1. CaTlI3 (space group P21/m, No. 11), nanosheet, 1L nanosheet: rVV10 E_vac − E_VBM 6.0 eV
2. Sc2As2STe5, sheet: PBEsol (remark: doubtful) E_vac − E_VBM 4.8 eV
3. SnSe3 (space group P21/m), (100) surface, 11.2 Å film: MS1 E_vac − E_VBM 4.9 eV
4. WSTe (space group R3m, No. 160), nanosheet, 2 ML: r2SCAN+rVV10+SOC (remark: doubtful) E_vac − E_VBM 3.7 eV
5. Fr2SnI4, (100) thin film, approximately 9 Å thick, indexed in the unit cell of the ordered structure: HISS E_vac − E_VBM 5.1 eV
6. NiTa2F12 (space group P-1, No. 2), nanosheet, 1L nanosheet: HSE06 E_vac − E_VBM 10.3 eV
7. U3O8 (space group Cmmm), (100) surface, 10.4 Å film: HSE06 E_vac − E_VBM 6.6 eV
8. CdInSbSe, (11-20) thin film, ca. 9 Å thick, in the ordered crystal's own setting, outermost Sb sites occupied by As: PBEsol E_vac − E_VBM 5.2 eV
9. Ag2TeS2Se (space group Cmc21), (010) surface, 8.4 Å film: LDA E_vac − E_VBM 5.6 eV
10. SrBe2PAs(100) surface (space group I4mm, No. 107), thickness t = 3.7 Å: HSE03 (remark: doubtful: the cells may differ in a second way, such as a distortion that only some of them made, so their differences needn't come from the stated change) E_vac − E_VBM 4.8 eV
11. ordered PbS0.5Te0.375Se0.125, nanosheet: PBEsol (remark: doubtful) E_vac − E_VBM 4.2 eV
12. ordered InSe0.75S0.25, As incorporated on the Se sublattice (As_Se) (site 3 of 3) in a sheet, 1-in-12 replacement: PBEsol (remark: doubtful) E_vac − E_VBM 5.8 eV
13. InSbTe3 (space group Pnma, No. 62), nanosheet, 3 ML: r2SCAN+rVV10+SOC E_vac − E_VBM 5.0 eV
14. ordered In0.5Al0.5As0.5Sb0.5(11-20) surface (space group R3m, No. 160), thickness t = 4.3 Å: r2SCAN E_vac − E_VBM 5.4 eV
15. Cu2HfS2Se(001) surface (space group C2/m, No. 12), thickness t = 6.6 Å: HSE06 E_vac − E_VBM 5.0 eV
16. wolframite indium orthoniobate(001) surface, thickness t = 7.7 Å: PBEsol E_vac − E_VBM 6.6 eV
17. TiSn4S8Se2 (space group C2/m, No. 12), nanosheet, 1L nanosheet: TM E_vac − E_VBM 6.2 eV
18. Tl5Br4I (space group C2/m), (100) surface, 6.8 Å film: HSE06 E_vac − E_VBM 6.0 eV
19. Ga6PAs5(100) surface (space group C2, No. 5), thickness t = 17.9 Å: HSE12 E_vac − E_VBM 5.5 eV
20. CuAsF5 (space group C2/c, No. 15), nanosheet, 1L nanosheet: r2SCAN+D3(BJ) (remark: not the ground state) E_vac − E_VBM 8.4 eV
21. CoTeMoO6, neutral missing Co atom (v_Co) in a sheet, 36-atom simulation cell: r2SCAN+rVV10 (remark: not the ground state; doubtful) E_vac − E_VBM 7.4 eV
22. CdGaSbTe (space group R3m), (11-20) surface, 8.8 Å film: HSE06 E_vac − E_VBM 5.3 eV
23. ordered Bi2Se0.5Te2.5(010) surface (space group C2/m, No. 12), thickness t = 8.7 Å: PBEsol E_vac − E_VBM 4.9 eV
24. Sc2CF2 (space group P-3m1, No. 164), nanosheet, 2 ML: rVV10 E_vac − E_VBM 5.1 eV
25. ordered InSe0.5S0.5 (space group P63mc, No. 186), nanosheet, 4 ML: r2SCAN+D3(BJ)-ATM+SOC E_vac − E_VBM 5.8 eV
26. ordered Cd0.5Hg0.5S0.25Te0.75(010) surface (space group Cm, No. 8), thickness t = 4.5 Å: r2SCAN E_vac − E_VBM 5.5 eV
27. BiSbSe2Te (space group P21/m, No. 11), nanosheet, 2 ML: rVV10 E_vac − E_VBM 5.5 eV
28. Ag2In2GeO6(110) surface (space group C2/m, No. 12), thickness t = 9.4 Å: HSE06 E_vac − E_VBM 5.6 eV
29. BaAuSbSe3(010) surface (space group P21/m, No. 11), thickness t = 4.1 Å: r2SCAN E_vac − E_VBM 5.0 eV
30. BeZnTe2, (010) thin film, t_film ≈ 8 Å, surface ∥ parent {11-20}_hex, Se replacing the outermost Te: rev-vdW-DF2 E_vac − E_VBM 5.7 eV
31. Sn2SSe3 (space group Pmn21), sheet, 1 layer: PBEsol+D3 (remark: doubtful) E_vac − E_VBM 6.1 eV
32. Sn2GeS2Se4, sheet: WC E_vac − E_VBM 5.9 eV